formula & symmetry & case & method & result \\
\hline
SnCd2SeTe2 & P-3m1 & - & PET-OMat-S (machine-learned potential) & Hill shear modulus 20.62 GPa; VRH Young's modulus 53.85 GPa; elastic stiffness constant C$_{11}$ 72.56 GPa; elastic stiffness constant C$_{12}$ 32.56 GPa; elastic stiffness constant C$_{13}$ 33.75 GPa; elastic stiffness constant C$_{33}$ 70.56 GPa \\
In$_5$PAs$_2$Sb$_2$ & R3m & +3% biaxial strain in the (0001) plane & PET-OMat-S (machine-learned potential) & E(ε) − E(0) 15.04 meV/atom; mean in-plane stress σ$_∥$ (positive = tensile) 2.469 GPa \\
Ni$_5$PtFeMn & P4/mmm & - & MACE-MPA-0 (machine-learned potential) & lowest optical phonon frequency at Γ (imaginary shown as negative) 114.5 cm^-1 \\
GeScSbSe$_2$Te$_2$ & I$\bar{4}$m2 & - & r2SCAN meta-GGA & unit-cell edge length a 5.769 angstrom; unit-cell parameter c 11.80 angstrom; ρ$_{calc}$ 5.517 g/cm^3; average distance from each atom to its closest neighbor 2.828 angstrom; shortest center-to-vertex distance in the Se coordination polyhedron 2.748 angstrom; distance from Se to its farthest first-shell neighbor 2.891 angstrom \\